Computed values

crystal, space group, system, observed, functional, remark, surface formation energy [J/m^2]
CuNiCo(010) surface, Imm2, t_film = 3.6 Å, -, DFT (r2SCAN), doubtful: it includes the strain energy of another functional's geometry, 2.07
ZnTe(110) surface, -, t_film = 10.9 Å, "surface energy 0.56 J/m² ((110) face, fracture energy, fracture experiments)", CHGNet 0.3.0 (machine-learned potential), -, 0.09
Ga2BAs3(11-20) surface, P3m1, t_film = 7.7 Å, -, PBE+D3(BJ), doubtful: it includes the strain energy of another functional's geometry, 0.68
ordered Ge0.5Si0.5O2(001) surface, P21/c, t_film = 7.0 Å, -, DFT (PBEsol), -, 1.80
B1 YN(001) surface, -, t_film = 4.9 Å, -, DFT (PBEsol), -, 1.09
β-Sn, I41/amd, "(100) surface, 11.9 Å film", Sn (I41/amd): mean surface energy 0.685 J/m² (at the melting point), DFT (LDA), doubtful: it includes the strain energy of another functional's geometry, 0.59
AlSb(100) surface, I-4m2, t_film = 10.9 Å, -, SevenNet-l3i5 (machine-learned potential), -, 0.36
Ni4PtFe5(110) surface, Pmmm, t_film = 6.3 Å, -, MACE-MPA-0 (machine-learned potential), -, 1.96
ordered In0.75Ga0.25P(010) surface, Cm, t_film = 10.2 Å, -, DFT (PBEsol), -, 0.70
γ-AlLiO2(001) surface, -, t_film = 14.1 Å, -, DFT (PBEsol), -, 1.69
ε-Ti2N(001) surface, -, t_film = 4.6 Å, -, DFT (PBE), -, 2.59
AlGa2As2Sb(11-20) surface, P3m1, t_film = 8.4 Å, -, PET-MAD-S 1.6 (machine-learned potential), -, 0.64
NiW(110) surface, P4/mmm, t_film = 7.5 Å, -, PET-OMat-S (machine-learned potential), -, 2.68
YPdGe, F-43m, "(110) surface, 4.5 Å film", -, PET-MAD-S 1.6 (machine-learned potential), -, 1.17
InI(001) surface, Cmcm, t_film = 11.7 Å, -, DFT (PBE), -, 0.12
SrCuZnGe2, I-4m2, "(100) surface, 4.2 Å film", -, PET-OMat-S (machine-learned potential), -, 0.77
CuAgHf4(100) surface, C2/m, t_film = 11.3 Å, -, PET-MAD-S 1.6 (machine-learned potential), -, 2.73
In4AlN2Sb3, R3m, "(11-20) surface, 8.3 Å film", -, DFT (PBEsol), doubtful: it includes the strain energy of another functional's geometry, 0.22
ordered Sc0.5In0.5N(100) surface, C2/m, t_film = 6.9 Å, -, DFT (PBE), doubtful: it includes the strain energy of another functional's geometry, 0.80
ordered Mg0.5Zn0.5O(11-20) surface, R-3m, t_film = 7.6 Å, -, PBE+D3(BJ), doubtful: it includes the strain energy of another functional's geometry, 2.18
V2CN(110) surface, P4/mmm, t_film = 4.1 Å, -, PET-OMAD-S (machine-learned potential), -, 1.17
Cd5S3Se2, Cm, "(010) surface, 8.5 Å film", -, PET-MAD-S 1.6 (machine-learned potential), -, 0.40
PtFeSi2(001) surface, P21, t_film = 14.0 Å, -, DFT (r2SCAN), doubtful: it includes the strain energy of another functional's geometry, 1.59
L12 Fe3Ni, Pm-3m, "(111) surface, 6.1 Å film", -, MACE-MPA-0 (machine-learned potential), -, 2.10